First-principles data

[r2SCAN+rVV10] CsNbB₂O₆ (space group Pmn2₁, no. 31): calculated minimum direct band gap = 3.93 eV